compound & symmetry & functional & result \\
\hline
tetragonal Zr$_{4}$NiGe & I422, No. 97 & DFT (PBEsol) & net magnetic moment 0.00 μB/atom \\
Rb2Sc5MgIr8Ge2 & I4/mmm & r2SCAN+rVV10 & formation energy -0.69 eV/atom \\